DFT results

Compound  Symmetry  Method  Volume [Å³/atom]
GaIn2Ag3O6  C2/m  LDA  13.3